## orthorhombic NiSi (Pmmn), substitutional gallium on the silicon site, sublattice concentration 1/16
GGA-PBEsol results
substitution energy: 0.24 eV

## tetragonal PtS (P4₂/m)
GGA-PBEsol results
calculated widest gap near the Fermi level: 0.267 eV
calculated gap between filled and empty levels: 0.267 eV
lab value: PtS (P42/mmc): optical gap = 0.8 eV (300 K, direct)

## tetragonal TiIn₃ (I4/mmm), neutral carbon at an interstitial site, 36-site supercell, μ_Ti at the Ti-rich limit
GGA-PBEsol results
formation energy: 1.31 eV

## Ti2FeRh2CuAl2 (P-4m2)
PBEsol+DMFT results
largest lasting moment of a d shell in the paramagnet: 0.410 μB
largest instantaneous moment of a d shell: 1.726 μB